Q: What does r2SCAN+rVV10 give for Ag2ScIn2TaS8 in P2221, No. 17?
A: The magnetic moment per atom is 0.0 μB/atom.

Q: What does r2SCAN+rVV10 give for Cs2AgVSe4 in Fddd, No. 70?
A: The magnetic moment per atom is 0.0 μB/atom.

Q: What does DFT-r2SCAN give for Zr3O in P63/mcm, No. 193?
A: The magnetic moment per atom is 0.0 μB/atom.

Q: What does r2SCAN+rVV10 give for NaNb6Ge6Sb6 in Amm2?
A: The magnetic moment per atom is 0.0 μB/atom.